At the DD-PBE0 on HSE06 geometries level, Sc on Hf's site next to Si on Hf's site in HfO2 [Pca21] (charge -2, spin 1/2, about C1 symmetry, nucleus: Hf with 7 O at 2.09 to 2.23 Å, 3.32 Å from the atom with the most spin) (remark: the electron may be partly the host's own; the isotropic part lacks core polarization) shows an isotropic ¹⁷⁷Hf hyperfine coupling a of 7.92 MHz and an axial ¹⁷⁷Hf hyperfine coupling b (A∥ = a + 2b) of 0.62 MHz.